compound & method & remark & migration barrier of the Ir vacancy [eV] & migration barrier of the Ir self-interstitial [eV] \\
\hline
Ir self-diffusion in bulk fcc Ir & RPBE & the same calculation in r2SCAN missed its lab check & 2.49 & 0.10 \\